DFT results

compound & system & theory & remark & quadrupole coupling constant C_Q of ¹¹⁵In [MHz] \\
\hline
amorphous-phase InGaZnO$_4$ & In atom (bonded to 5 O; to 6 O without the defect; 2.42 Å from the defect) at an O vacancy holding two H (charge 0; as two H on metals; the missing O was bonded to 3 In and 1 Zn; nearest metals In at 2.1 Å, In at 2.3 Å, Zn at 2.3 Å, In at 2.4 Å and Zn at 2.9 Å) & HSE06 on r2SCAN geometries & such values missed their lab check, which had only other elements; a learned potential made the glass; includes a lasting rearrangement of the glass & -175 \\